{"compound": "monoclinic HfO2", "space_group": "P21/c", "system": "Nb on Hf's site next to a vacancy of O, charge -1, spin 1, on the O site with 4 Hf at a mean 2.20 Å, about C1 symmetry, nucleus: Hf with 6 O at 2.07 to 2.20 Å, 3.27 Å from the atom with the most spin", "method": "DD-PBE0 on HSE06 geometries", "Voronoi spin population of the atom [electrons]": 0.039}